clean Ru(0001), Cl atom (bonded to 3 Ru of the surface; one of 4 alike) of reacted SnCl4 (split into Sn (on Ru) and 4 × Cl (on Ru)), θ = 0.99 nm⁻²
functional: RPBE ΔSCF on r2SCAN+rVV10 geometries
remark: not checked against measurements; other products may be lower
core-level Cl 2p3/2 binding-energy shift (relative to Cl bonded to Sn in gaseous SnCl4, after adding the adsorbate-free surface's work function): -2.42 eV

amorphous form of InGaZnO$_{4}$, O atom (bonded to 2 In and 2 Ga; 3.43 Å from the defect) at interstitial H (charge -1; as a hydroxyl; nearest metals Ga at 2.2 Å, Zn at 2.3 Å, Ga at 2.7 Å, Ga at 2.7 Å and In at 3.0 Å)
functional: r2SCAN
remark: not checked against measurements; a learned potential made the glass; metals trap two of the electrons, and in HSE06 such forms are almost never as stable as charge +1; without the cell's charged background, about 0.2 eV higher per unit of positive charge; with the core hole its sign may differ
initial-state O 1s binding-energy shift (relative to its element's mean in the defect-free film): 0.36 eV
initial-state O 1s binding-energy shift (relative to the same atom without the defect): 0.35 eV

P21/c Hf$_{0.5}$Zr$_{0.5}$O$_{2}$ with 6.25% of the cations replaced by Ce, 0% biaxial strain relative to the polar phase's (001) plane, lowest-energy orientation for this phase, one Hf$_{15}$Zr$_{15}$Ce$_{2}$O$_{64}$ SQS cell
functional: r2SCAN+rVV10
remark: not checked against measurements
calculated band gap (counting any defect levels): 2.5 eV

amorphous Al$_{2}$O$_{3}$/amorphous In$_{3}$GaZn$_{2}$O$_{8}$ heterostructure, Ga atom (bonded to 4 O at 1.81 to 1.94 Å; 6.4 Å into the amorphous In3GaZn2O8 from the interface) in a stack
functional: r2SCAN ΔSCF on HSE06 geometries
remark: atoms' shifts narrowly missed their lab check; one small model of the interface
core-level Ga 2p binding-energy shift (relative to the mean line inside the amorphous In3GaZn2O8): 0.15 eV